Simulation summary

tetragonal yttrium rhodium arsenide YRh₃As in I4mm, (0 0 1)-oriented surface / the study of adsorption in HSE06 (starting from r²SCAN's structures) / H adsorption energy (HSE06): -0.935 eV
CaBiTaO5 in Pbca, (001) surface / r2SCAN / E_vac − E_VBM: 6.5 eV